We ran rev-vdW-DF2 on the reaction ZrF4* + Si* → ZrF3* + SiF* on Si-terminated ZrSi2(021) (axes c < a < b) (remark: the saddle is only one stage's, and another may be higher; DFT didn't follow the whole path) and found that its Zr-F distance in the transition state (breaking bond) is 2.08 Å, its F-Si distance in the transition state (forming bond) is 1.99 Å, its magnitude of the transition state's imaginary frequency (rigid slab) is 74 cm-1, its net Bader charge on the adsorbate in the transition state is -0.21 e and its zero-point correction to the forward barrier is -0.03 eV.